Calculated properties

| formula | space group | system | theory | remark | result |
|---|---|---|---|---|---|
| orthorhombic ordered Ge₀.₅Si₀.₅O₂ | Cmmm | (010) face, slab thickness = 6.1 Å | HSE06 | - | electron affinity 4.59 eV |
| orthorhombic TiPt₂ | Immm | (010) face, slab thickness = 9.4 Å | r²SCAN | - | average nearest-neighbor distance 2.649 Å; extent of the slab's atomic coordinates along the surface normal 7.423 Å; separation of the closest pair of atoms 2.590 Å |
| V3W | Fm-3m | (110) surface, 4.3 Å film | HSE06 | - | work function Φ 4.75 eV |
| orthorhombic ordered Cd₀.₆Zn₀.₄S | Imm2 | (100) face, slab thickness = 5.9 Å | PET-OMat-S (machine-learned potential) | - | γ_surf 0.39 J/m² |
| tetragonal Ag₅Se₄ | I4/m | antimony dopant on a silver site (6-fold site), 1 out of 15 | HSE06 | doubtful: it includes the strain energy of another functional's geometry | substitutional energy -0.89 eV |
| Y2V2O7 | C2/m | (110) surface, 16.0 Å film | HISS | doubtful | electron affinity 2.30 eV |
| orthorhombic Ni₂Cu₅Al | Pbam | neutral copper-site vacancy (site 3 of 3), vs. pure elements, 32 atoms/cell | SOGGA | doubtful: it includes the strain energy of another functional's geometry | E_form 1.55 eV |
| cubic LiZrRhPb | F4̄3m | - | PBEsol | - | incompressibility 127 GPa |
| monoclinic Mg₂MnO₃ | C2/m | indium dopant on a magnesium site, 1 out of 8 | HSE06 | doubtful: the moment doesn't fit the electron count, so bands are partly filled on this k-mesh | calculated largest spacing between adjacent energy levels near the Fermi level 2.404 eV; calculated energy of the lowest unoccupied state relative to the highest occupied state 0.000 eV; total spin moment ms of the cell 0.666 μ_B; highest spin magnetic moment among all atomic sites 4.557 μ_B |
| rhombohedral Zn₇S₆Se | R3m | - | HSE06 | - | calculated largest spacing between adjacent energy levels near the Fermi level 2.688 eV; calculated energy of the lowest unoccupied state relative to the highest occupied state 2.688 eV |
| monoclinic FeTi₂Si₂ | C2/m | - | PBEsol | doubtful: the average over energy may be far from the value at the Fermi level itself, and can even change the other way | electronic density of states near the Fermi level (within about 0.4 eV) 0.677 states/eV per atom |
| SrMgPd | - | thin film exposing the (100) face, around 8 angstroms thick, outermost palladium swapped out for silicon | HSE06 | - | work function Φ 3.62 eV |
| monoclinic Pd₅Se₂ | C2/c | - | MACE-MPA-0 (machine-learned potential) | - | G_VRH 11.75 GPa; modulus of elasticity (Hill average) 33.99 GPa; VRH Poisson's ratio 0.446; longitudinal acoustic velocity (polycrystalline average) 3.511 km/s; aggregate shear-wave velocity VS 1.095 km/s; Debye temperature derived from elastic moduli 145.3 K |
| tetragonal CrPt | P4/mmm | - | MACE-MPA-0 (machine-learned potential) | not the ground state | cell volume per atom 14.4 Å3/atom |
| tetragonal Hf₃Zn₂ | P4/mmm | (101) face, slab thickness = 9.5 Å | HISS | doubtful: it includes the strain energy of another functional's geometry | γ_surf 2.07 J/m² |
| Ti10Ge3Si3 | Amm2 | neutral Ge-on-Ti antisite (next to 3 Ge, 3 Si and 2 Ti), 32-atom cell | PBEsol | - | electronic density of states near the Fermi level (within about 0.4 eV) 0.739 states/eV per atom |